ωB97M-V//ωB97X-D3(BJ) run on electron-impact dissociative attachment of NCl2Br gas forming NCl2 and Br⁻ (remark: not checked against measurements) finished: thermochemical threshold energy at 0 K = -2.27 eV
B2GP-PLYP-D3(BJ)//ωB97X-D3(BJ) run on gas-phase ion-pair formation e⁻ + AsH2(NHMe) → AsH2⁻ + NHMe⁺ (rearranged) + e⁻ (remark: not checked against measurements) finished: thermochemical threshold energy at 0 K = 7.32 eV
ωB97M-V//ωB97X-D3(BJ) run on gas-phase dissociative ionization e⁻ + Si2H5(NiPr2) → SiH3SiH2N(CH(CH3)2)CHCH3⁺ + CH3 + 2 e⁻, parent molecule: (diisopropylamino)disilane (remark: not checked against measurements) finished: thermochemical threshold energy at 0 K = 8.45 eV
CCSD(T)//ωB97X-D3(BJ) run on gas-phase dissociative ionization e⁻ + Nb(O)Me → NbMe + O⁺ + 2 e⁻ (remark: not checked against measurements; a large triples correction) finished: thermochemical threshold energy at 0 K = 21.26 eV
r2SCAN-D4//ωB97X-D3(BJ) run on gas-phase ion-pair dissociation e⁻ + H2CN → HCN⁺ + H⁻ + e⁻, parent molecule: methaniminyl radical (remark: not checked against measurements) finished: thermochemical threshold energy at 0 K = 14.07 eV
PBE0-D3(BJ)//ωB97X-D3(BJ) run on gas-phase ion-pair dissociation e⁻ + SiClI2 → SiClI⁺ + I⁻ + e⁻ (remark: not checked against measurements) finished: thermochemical threshold energy at 0 K = 7.69 eV
ωB97M-V//ωB97X-D3(BJ) run on dissociative electron ionisation of isolated SeO2(OH)2 (products: SeO2(OH), OH⁺, 2 e⁻) (remark: not checked against measurements) finished: thermochemical threshold energy at 0 K = 15.77 eV
CCSD(T)//ωB97X-D3(BJ) run on electron-impact dissociative attachment of ZnCl(NH2) gas forming Zn(NH2) and Cl⁻ (remark: not checked against measurements) finished: thermochemical threshold energy at 0 K = 1.16 eV
ωB97M-V//ωB97X-D3(BJ) run on dissociative electron ionisation of isolated Mo(CF3)Cl5 (products: MoCl5, CF3⁺, 2 e⁻) (remark: not checked against measurements) finished: thermochemical threshold energy at 0 K = 9.19 eV
r2SCAN-D4//ωB97X-D3(BJ) run on polar dissociation of an isolated PH2(NH2) molecule to PH2⁺ and NH2⁻ by electron impact (remark: not checked against measurements) finished: thermochemical threshold energy at 0 K = 12.58 eV
PBE0-D3(BJ)//ωB97X-D3(BJ) run on gas-phase ion-pair dissociation e⁻ + VO(OH)2 → V(OH)2⁺ + O⁻ + e⁻ (remark: not checked against measurements) finished: thermochemical threshold energy at 0 K = 11.96 eV
CCSD(T)//ωB97X-D3(BJ) run on gas-phase dissociative ionization e⁻ + H2 → H⁺ + H + 2 e⁻, parent molecule: hydrogen finished: thermochemical threshold energy at 0 K = 18.03 eV
PBE0-D3(BJ)//ωB97X-D3(BJ) run on gas-phase dissociative ionization e⁻ + HfMe(NMe2)2 → Hf(NMe2)2 + CH3⁺ + 2 e⁻ (remark: not checked against measurements) finished: thermochemical threshold energy at 0 K = 13.05 eV
B2GP-PLYP-D3(BJ)//ωB97X-D3(BJ) run on the gas-phase ion-pair formation e⁻ + SnMe(CF3) → Sn(CF3)⁺ + CH3⁻ + e⁻ (remark: not checked against measurements) finished: thermochemical threshold energy at 0 K = 10.11 eV
CCSD(T)//ωB97X-D3(BJ) run on electron-impact dissociative attachment of Zr(O)H2 gas forming ZrH2 and O⁻ (remark: not checked against measurements; some of this molecule's thresholds have a large triples correction) finished: thermochemical threshold energy at 0 K = 6.70 eV
r2SCAN-D4//ωB97X-D3(BJ) run on gas-phase dissociative electron attachment e⁻ + SiCpCl2 → SiCpCl⁻ (rearranged) + Cl (remark: not checked against measurements) finished: thermochemical threshold energy at 0 K = 2.10 eV
B2GP-PLYP-D3(BJ)//ωB97X-D3(BJ) run on gas-phase DEA reaction SiF3O + e⁻ → SiF3⁻ + O (remark: not checked against measurements) finished: thermochemical threshold energy at 0 K = 2.54 eV
CCSD(T)//ωB97X-D3(BJ) run on gas-phase DEA reaction MgF(NH2) + e⁻ → Mg(NH2)⁻ + F (remark: not checked against measurements) finished: thermochemical threshold energy at 0 K = 5.06 eV
ωB97M-V//ωB97X-D3(BJ) run on dissociative electron ionisation of isolated CuCl(CO) (products: CuCl, CO⁺, 2 e⁻) (remark: not checked against measurements) finished: thermochemical threshold energy at 0 K = 15.81 eV
PBE0-D3(BJ)//ωB97X-D3(BJ) run on gas-phase ion-pair formation e⁻ + Pt(CO)2(NCMe) → Pt(CO)2⁻ + MeCN⁺ + e⁻, NCMe: acetonitrile (remark: not checked against measurements) finished: thermochemical threshold energy at 0 K = 11.17 eV
r2SCAN-D4//ωB97X-D3(BJ) run on the gas-phase ion-pair formation e⁻ + SbF5 → SbF4⁺ + F⁻ + e⁻ (remark: not checked against measurements) finished: thermochemical threshold energy at 0 K = 10.89 eV
ωB97M-V//ωB97X-D3(BJ) run on PdH(g) + e⁻ → Pd⁻(g) + H(g) (remark: not checked against measurements) finished: thermochemical threshold energy at 0 K = 1.94 eV
r2SCAN-D4//ωB97X-D3(BJ) run on dissociative (e,2e) reaction of gas-phase AgCl(C2H4) leading to neutral Ag(C2H4) and the Cl⁺ ion (remark: not checked against measurements) finished: thermochemical threshold energy at 0 K = 17.37 eV
ωB97M-V//ωB97X-D3(BJ) run on the gas-phase dissociative electron attachment e⁻ + SnH3I → SnH2I + H⁻ (remark: not checked against measurements) finished: thermochemical threshold energy at 0 K = 2.32 eV